First-principles data

HISS run on an N dangling bond (backed by two Si) near the interface of Si3N4 on the polar faces of GaN, 5.4 Å into the amorphous Si3N4 from interface 1, the Ga face, (0001), of GaN against Si3N4 (remark: one site in one model; shallow levels aren't counted) finished: stable charge with the Fermi level at the VBM of GaN = 1 e, stable charge with the Fermi level at the CBM of GaN = -1 e
TASK run on Ga-site vacancy with H added, near the interface of SiO₂ on the polar faces of GaN, 3.3 Å into the GaN from interface 1, the Ga face, (0001), of GaN against SiO2 (remark: one site in one model; shallow levels aren't counted) finished: stable charge with the Fermi level at the VBM of GaN = 0.00 e, stable charge with the Fermi level at the CBM of GaN = -2 e